According to PBE0-D3(BJ)//ωB97X-D3(BJ), the gas-phase dissociative ionization e⁻ + SiEt(NMe2)3 → Si(NMe2)3 + C2H5⁺ + 2 e⁻ (remark: not checked against measurements) has a 0 K thermochemical threshold energy of 11.71 eV.
At the r2SCAN+rVV10//rev-vdW-DF2 level, the SiH* → H* + Si* step on silicon-terminated CoSi2(111) (remark: the same calculation in rev-vdW-DF2 missed its lab check) shows an activation energy from the adsorbed reactant of 1.20 eV.
According to r²SCAN, Ti replacing Si (Ti_Si) in 3C-SiC (neutral charge state) has an off-center displacement of Ti of 0.00 Å.
According to RPBE//rev-vdW-DF2, H2O(ads) → OH(ads) + H(ads) on the Mo(111) surface (remark: not checked against measurements) has a reaction energy with each species adsorbed separately of -0.94 eV.
At the r²SCAN level, an O atom (bonded to 2 In and 1 Ga; 3.70 Å from the defect) at interstitial H (charge +1; as a hydroxyl; nearest metals Ga at 2.4 Å, In at 2.7 Å, In at 2.8 Å, Ga at 2.9 Å and Zn at 3.0 Å) in amorphous InGaZnO_x (In/Ga/Zn molar ratio 2/1/1) (remark: such values missed their lab check; a learned potential made the glass) shows a C_Q(¹⁷O) of 5.14 MHz and an asymmetry parameter of the nuclear quadrupole interaction of 0.52.
According to transition-state theory on rev-vdW-DF2//r2SCAN+rVV10, WF6 adsorbed on a full inhibitor layer of aniline (bound by aniline + OH* → C6H6N* + H2O; 4.5 per nm²), less one molecule per cell, on amorphous Al2O3 with 7.2×10¹⁴ OH/cm² (1.11 nm² supercell, gas pressure 10 Pa) (remark: not checked against measurements; one patch of a glass that a learned potential made; the slab has a lower form; with estimated vibrations) has a log10 of the equilibrium fractional coverage by the intact molecule at 400 °C, ignoring reactions of -10.6.
At the HSE06 on r2SCAN geometries level, the 3-layer microtwin on (111) in As1 In1 [F-43m] (two interfaces together, periodic repeat of 53 Å) (remark: not checked against measurements; the cell has little or no gap) shows a calculated energy gap E_g of the pristine crystal (no fault) of 0.345 eV.
At the r2SCAN + dilute-defect thermodynamics level, ZrSi [Cmcm] (0.2 at.% excess Si) (remark: this method missed its lab check on diffusion in compounds; a lower path may exist) shows a sum of effective vacancy formation and migration energies for Si vacancy diffusion along b at 300 °C of 9.00 eV, a sum of effective vacancy formation and migration energies for Zr vacancy diffusion along b at 300 °C of 5.39 eV, an Arrhenius activation energy of D_b for the Si antisite-vacancy pair at 300 °C, including defect formation and migration of 3.66 eV, an Arrhenius activation energy of D_b for the Zr antisite-vacancy pair at 300 °C, including defect formation and migration of 15.17 eV, an effective activation energy for divacancy-mediated diffusion along the b axis at 300 °C (formation + migration) of 6.78 eV and a Q_eff for Si interstitial-mediated diffusion, ∥ b, 300 °C (E_f + E_m) of 5.72 eV.
According to HSE06-D3(BJ)//r2SCAN+rVV10, the etch step (*O)2Si(OH)2 + HF(g) → (*O)2SiF(OH) + H2O(g) (HF replacing OH) on OH-terminated α-quartz SiO2(0001) (9.7 geminal silanols/nm²) (surface area of 1.44 nm² per cell) (remark: r2SCAN+rVV10 missed its lab check on barriers) has a forward activation barrier starting from the adsorbed reactant of 1.14 eV, an apparent activation barrier relative to the separated reactants of 0.59 eV and an energy barrier of the back reaction from the adsorbed products of 1.11 eV.
At the r2SCAN molecular dynamics level, one impact of a neutral 56 eV Ar atom on (0001) plane of graphite (incidence: normal, impact parameters: 0.70 Å and 0.72 Å (two first-layer C atoms), slab temperature: 0 K, depth origin: topmost host atom, positive downward) (remark: the total energy wasn't well conserved; one trajectory, not a mean) shows a potential energy change at 27.4 fs of 26.31 eV, a potential energy change at 38.1 fs of 35.32 eV, a potential energy change at 149.8 fs of 15.87 eV, a potential energy change at 326.8 fs of 16.22 eV, a potential energy change at 480.6 fs of 18.74 eV and a potential energy change at 693.3 fs of 14.80 eV.
According to PBEsol, Si segregated at the Σ5 (310)[001] symmetric tilt grain boundary in fcc Rh (solute coverage of one atom per 0.91 nm²) (remark: only its sign in r2SCAN was checked against measurements) has a solute-induced change in the work of separation per solute atom in the Rice-Wang model, solute staying where cleavage leaves it (negative = embrittling) of 0.30 eV.
According to RPBE, a 2-atom Rh cluster on Pt(111) (lowest form found, unreacted with the surface) (remark: the same calculation in r2SCAN+rVV10 missed its lab check) has a cluster binding energy per atom vs. separated adatoms on the surface (positive = bound) of 0.26 eV, an E_detach (one atom to an isolated adatom) of 0.53 eV, a formation energy per atom relative to the bulk metal of 1.12 eV and a binding energy per atom relative to free atoms (positive = bound) of 3.86 eV.
According to DD-PBE0 on r2SCAN geometries, a single interstitial In atom in a-Si3N4 (ground-state site in each structural model, averaged over models) (remark: not checked against measurements; a learned potential made the glass; the guest binds to a flaw of the glass in some cells) has a (+3/+1) CTL above the VBM of 1.39 eV.
At the B3LYP-D4/C-PCM level, the first intermediate in the aqueous cleavage of the Si-Si bond of SiH-Si under the dimer of a nine-atom cage cut from Si(100) and capped with H (a cluster model of silicon) by OH⁻ (3 further explicit waters, etchant at 1 mol/L, associative path; at this point: adduct) shows a Si(central)–Si(leaving) bond length of 2.354 Å, a Si-O bond length (entering group) of 1.864 Å and an angle of the new bond relative to the bond to the leaving group of 92 degrees.
According to PBE0-D3(BJ)//ωB97X-D3(BJ), the gas-phase dissociation SeOBr2 → SeBr2 + O (remark: not checked against measurements) has a BDE(0 K) of 3.52 eV.
At the HSE06-D3//r2SCAN+rVV10 level, SiH3(NMe2) adsorbed on bare monoclinic HfO2(001) (coverage 0.95 per nm², reacted: split into SiC2H8N (on Hf and O) and H (on Hf), 1 Si-H bond opened) (remark: not checked against measurements; the surface is metastable, as it has a lower form; other products may be lower) shows a reaction energy for chemisorption from the gas, with reaction at the surface (negative = exothermic) of -3.14 eV.
At the r²SCAN level, the Zn–Si complex (Zn_Ga–Si_Ga) in Ga1 In1 O4 Zn1 [P2/m] (0 charge state, Ga and Zn arranged in ordered rows) shows a Bader charge of one O atom 0.9 Å from the defect center of -1.50 e, a Bader charge of one Zn atom 1.6 Å from the defect center of 1.34 e, a Bader charge of one O atom 2.3 Å from the defect center of -1.51 e, a Bader charge of one O atom 2.4 Å from the defect center of -1.49 e, a Bader charge of one O atom 2.5 Å from the defect center of -1.28 e and a Bader charge of one O atom 2.6 Å from the defect center of -1.29 e.
According to PBEsol + Landauer transport, the Σ9 (221)[1-10] symmetric tilt grain boundary in CsCl-type NiAl (remark: the same calculation in r2SCAN missed its lab check on pure metals' clean boundaries; a lower structure may exist) has a Sharvin-corrected specific resistance of 1.06 fΩ m², an average electron reflection coefficient of 53.0 % and an area-normalized Landauer conductance of 0.4998 ×10¹⁵ S/m².
At the r2SCAN+rVV10 level, P21/c-phase HfO2 with an uncompensated oxygen-vacancy concentration of 3.12% of oxygen sites (Hf32O62 supercell in its lowest-energy orientation, clamped to the +2% biaxially strained (111) plane of the polar phase) (remark: not checked against measurements) shows an ε_r^S (static, mean) of 18.7, a static κ normal to the film at fixed strain, with the long axis about 55° and the 2-fold axis about 55° off the film normal and the normal in the obtuse angle of 19.4, a mean high-frequency relative permittivity of 5.16, a lowest principal static dielectric constant at constant strain of 15.7, an intermediate principal component of the static permittivity tensor (clamped) of 20.0 and a largest eigenvalue of the static dielectric tensor at fixed strain of 20.3.
According to r2SCAN+rVV10, Pca21-phase ZrO2 in which Ce fills adjacent cation planes normal to b in turn, on 6.25% of the cation sites (supercell of Zr30Ce2O64, σ_ij = 0 for all components) has an ε_r^S (static, mean) of 26.4, a clamped static relative permittivity along a (long axis) of 22.3, a constant-strain static dielectric constant, b-axis component of 27.9 and an ε_cc(0) at fixed strain, c being the polar axis of 28.9.
At the r2SCAN+rVV10 level, the reaction HfCp(NMe2)3 → C11H22HfN3* + H* (by C-H scission; HfCp(NMe2)3 = (cyclopentadienyl)tris(dimethylamido)hafnium) at a full inhibitor layer of isopropanol (bound by iPrOH → C3H7O* + ½ H2; 3.8 per nm²) on clean ruthenium (0001) surface (A = 1.57 nm² per cell) (remark: not checked against measurements; the inhibitors move aside, over an unknown barrier) shows a ΔE_TS (vs. separated reactants) of 0.34 eV, an E_TS − E_IS, with the adsorbed state as initial state (IS) of 1.01 eV, a transition-state destabilization by the inhibitor (positive if raised), inhibited minus uninhibited surface at their respective best sites of 3.40 eV and a ΔE_r for forming the adsorbed products from the non-interacting reactants of -0.39 eV.
At the ωB97M-V//ωB97X-D3(BJ) level, the gas-phase dissociation BMeBr⁺ → BBr⁺ + CH3 (remark: not checked against measurements) shows an energy of dissociation at 0 K of 6.01 eV.
According to rev-vdW-DF2, the conversion of (acac)Al(CH3CH(CH2)CH3)2* to (acac)Al(CH3CH(CH2)CH3)* plus CH3CH(CH2)CH3* on IrAl(110) terminated by both Al and Ir atoms (acac: acetylacetonate) (remark: this method missed its lab check; DFT didn't follow the whole path) has an activation energy from the adsorbed reactant of 0.39 eV and an E_TS − E(gas-phase reactant) of -1.56 eV.
At the PBEsol ΔSCF on HSE06 geometries level, a Si atom (bonded to 3 O at 1.67 to 1.78 Å and 2 C at 1.95 to 2.09 Å; bonded to the added C; 1.2 Å into the amorphous SiO2 from the interface at the C face (000-1) of 4H-SiC) at interstitial C (charge -1; spin moment 1 μB; 0.4 Å into the amorphous SiO2 from the interface at the C face (000-1) of 4H-SiC) in a stack of SiO2 on 4H-SiC(0001) and (000-1) (model 3) (remark: atoms' shifts narrowly missed their lab check; one small model of the interface; the mean of any spin-split line; a lower structure may be missing; the frozen core made Si's shifts 12% too large in test molecules; includes this model's interface dipole; not converged with the cell's size) shows a Si 2p core-level shift relative to the mean binding energy inside defect-free 4H-SiC of 0.67 eV.
According to scalar-relativistic ωB97M-V, the C–Sn pair (neutral atoms, isolated) (pair energy minus the sum of the isolated-atom energies, lowest state found) (remark: not checked against measurements) has an interaction potential at an internuclear distance of 1.6 Å of 0.043 eV and an interaction potential at an internuclear distance of 1.8 Å of -2.426 eV.
At the r²SCAN level, wz-GaN:Li,Ti with 12.5% Li and 25% Ti as percentages of all cation sites (unstressed, disorder represented by a single Ga30Ti12Li6N48 quasirandom cell) (remark: not checked against measurements) shows an a of 3.237 Å and a unit-cell parameter c of 5.109 Å.
At the RPBE//r2SCAN+rVV10 level, the reaction H2(g) + CH3* → H* + CH4(g) (exchange with a surface group; the molecule's H atom bonds to the surface group's C atom, and the rest of the molecule stays on the surface) at a surface Ga atom on otherwise clean GaAs(110) (a neighbouring As bears H, 1.35 nm² cell) (remark: not checked against measurements) shows a ΔE_ads before reaction (negative if bound) of 0.07 eV, an overall reaction energy, from separated reactants to separated products of -0.25 eV, a reaction energy ΔE, separated reactants → adsorbed products (before desorption) of -0.09 eV and a desorption energy of the gas-phase product of -0.16 eV.
At the r²SCAN level, an In atom (bonded to 6 O; 3.69 Å from the defect) at interstitial H (charge -1; as H on metal; nearest metals In at 2.0 Å, In at 2.0 Å, In at 2.7 Å, In at 3.1 Å and In at 3.2 Å) in amorphous indium-zinc oxide (5:1 In:Zn) (remark: not checked against measurements; a learned potential made the glass; usually not the lowest form at this charge; includes a lasting rearrangement of the glass; without the cell's charged background, about 0.2 eV higher per unit of positive charge; with the core hole its sign may differ) shows an In 1s XPS binding energy shift (initial-state approximation) referenced to the mean of all In sites in the defect-free film of 0.12 eV and an In 1s BE shift (initial state only, same atom, defective minus pristine) of -0.03 eV.
At the optB88-vdW//rev-vdW-DF2 level, the reaction Al(CH3CH(CH2)CH3)Cl2* → Al(CH3CH(CH2)CH3)Cl* + Cl* on Al-terminated Al3Ti(110) (remark: this method puts whole depositions too far uphill) shows a reaction energy with each species adsorbed separately of 0.24 eV.
At the harmonic transition-state theory on rev-vdW-DF2 level, the reaction Si(CH3)(N(C(CH3)(NCH3))(CH3))* → Me-amd* + SiCH3* on Ir(111) (Me-amd: N,N'-dimethylacetamidinate) (remark: this method missed its lab check on barriers) shows a log10 k_f(200 °C) in s⁻¹ of 10.9, a log10 k_f(300 °C) in s⁻¹ of 11.3, a log10 k_f(400 °C) in s⁻¹ of 11.5 and a log10 of the site-normalized backward rate constant in s⁻¹ at unit coverages, 300 °C of 6.8.
At the transition-state theory on r2SCAN+rVV10 level, the reaction N-H* + MoCl5 → N-MoCl4* + HCl at a full inhibitor layer of CF3C2H4SH (bound by CF3C2H4SH + NH2* → C3H4SF3* + NH3; 3.4 per nm²), less one molecule per cell, on amorphous Si3N4 with 4.3 NH2 and 4.3 NH per nm² (1.16 nm² cell, gas at 10 Pa) (remark: not checked against measurements; from a constrained structure, not a true saddle; its edge-sharing tetrahedra may be unusually reactive; one patch of a glass that a learned potential made; the reference layer relaxed to a lower form; the slab has a lower form; with estimated vibrations) shows a log10 of the net rate per site in s⁻¹ at 250 °C, for this reaction in the absence of competing ones of -0.9, a log10 of the net rate per site in s⁻¹ at 400 °C, for this reaction in the absence of competing ones of -1.1 and a log10 of the net rate per site in s⁻¹ at 550 °C, for this reaction in the absence of competing ones of -1.3.
At the r²SCAN level, O vacancy in monoclinic HfO2(010) stack with TiN(001) electrodes and 3.7 extra O per nm² (within the monoclinic HfO2 layer, d = 9.6 Å from the electrode's outermost plane, interface 1, 4 Hf neighbours, 9.4×10¹³ cm^-2) (remark: one site in one model; another charge is nearly as low) shows a stable charge state for E_F at the electrode Fermi level of 1 e, a Bader electron transfer from the defect to the electrode of 0.57 and a smallest Hf-Hf separation across the vacancy of 3.53 Å.